Within r²SCAN, tetragonal Hf3Mn2Ag (P4/mmm, tetragonal) is found to have a ΔE_f of -0.02 eV/atom.
Within r²SCAN, K4NaNp3O12 (Im-3m) is found to have a ΔE_f of -2.72 eV/atom.
Within r2SCAN+rVV10, monoclinic K3TlPa2Se6 (C2/m, monoclinic) is found to have a ΔE_f of -1.48 eV/atom.
triclinic SiAt4O12 (P-1, triclinic) was studied in r²SCAN, where its ΔE_f equals -0.70 eV/atom.